First-principles data

| Crystal | Space group | System | observed | Functional | Result |
|---|---|---|---|---|---|
| trigonal BaPb₂F₆ | P3 | - | - | HSE06 | calculated smallest direct band-gap energy E_g,dir 5.49 eV |
| Ag2NiFeF7 | Imma | - | - | r2SCAN+U | calculated smallest direct band-gap energy E_g,dir 1.98 eV |
| orthorhombic CsAuTe | Pmma | - | - | HSE06 | calculated smallest direct band-gap energy E_g,dir 1.82 eV |
| tetragonal BaMgSiS₄ | I4̄ | - | - | HSE06 | calculated smallest direct band-gap energy E_g,dir 3.96 eV |
| monoclinic niobium oxydibromide (NbOBr₂) | C2 | - | - | vdW-DF3-opt2 | calculated smallest direct band-gap energy E_g,dir 0.87 eV |
| hexagonal RbScO₂ | P6₃/mmc | no spin | - | r²SCAN | calculated smallest direct band-gap energy E_g,dir 4.44 eV |
| trigonal Ba₃Gd₂Co₂O₁₀ | P321 | - | - | r²SCAN | calculated smallest direct band-gap energy E_g,dir 1.45 eV |
| rhombohedral Li₆Tc₄O₁₇ | R3̄ | - | - | r²SCAN | calculated smallest direct band-gap energy E_g,dir 2.32 eV |
| rhombohedral BaPdCl₆ | R3̄m | - | - | HSE06 | calculated smallest direct band-gap energy E_g,dir 1.73 eV |
| rhombohedral Hf₅Sn₂Se₁₂ | R3̄m | - | - | HSE06 | calculated smallest direct band-gap energy E_g,dir 1.23 eV |
| orthorhombic strontium selenogallate (SrGa₂Se₄) | Ama2 | - | - | HSE06 | calculated smallest direct band-gap energy E_g,dir 3.20 eV |
| cubic HfAuAl | F4̄3m | - | - | HSE06 | calculated smallest direct band-gap energy E_g,dir 1.13 eV; density 10.93 g/cm3 |
| monoclinic SrBeGeO₄ | Cc | - | - | HSE06 | calculated smallest direct band-gap energy E_g,dir 5.92 eV; density 4.36 g/cm3; decomposition energy (negative if stable) 13 meV per atom |
| orthorhombic Tl₂Pd₃S₄ | Fddd | - | - | HSE06 | calculated smallest direct band-gap energy E_g,dir 1.47 eV |
| TlLuTe2 | P63/mmc | - | - | HSE06 | calculated smallest direct band-gap energy E_g,dir 2.35 eV |
| OsO3F2 | Ima2 | - | - | HSE06 | calculated smallest direct band-gap energy E_g,dir 3.75 eV |
| HgInGaSe4 | I-4 | - | - | HSE06+D3 | calculated smallest direct band-gap energy E_g,dir 1.71 eV; density 6.30 g/cm3; decomposition energy (negative if stable) 10 meV per atom |
| double perovskite Ba₂YSbO₆ | - | - | - | HSE06 | calculated smallest direct band-gap energy E_g,dir 5.83 eV; density 6.48 g/cm3; decomposition energy (negative if stable) -95 meV per atom |
| trigonal copper aluminium disulphide (CuAlS₂) | P3m1 | - | CuAlS2 (chalcopyrite, I-42d): band gap 3.49 eV (direct) | r²SCAN | calculated smallest direct band-gap energy E_g,dir 1.90 eV |
| tetragonal RbMgP | P4/nmm | - | - | HSE06 | calculated smallest direct band-gap energy E_g,dir 2.47 eV |
| CaSiF6 | R-3m | - | CaSiF6 (phase not stated): density 2.66 g/cm³ (291 K) | HSE06 | calculated smallest direct band-gap energy E_g,dir 9.85 eV; density 3.43 g/cm3 |
| orthorhombic KAuSe₂ | Pmmm | - | - | HSE06 | calculated smallest direct band-gap energy E_g,dir 1.39 eV |
| orthorhombic K₂LiVS₄ | Fddd | - | - | HSE06 | calculated smallest direct band-gap energy E_g,dir 2.55 eV |
| trigonal Cd₃AsI₃ | P3m1 | - | - | HSE06 | calculated smallest direct band-gap energy E_g,dir 0.36 eV |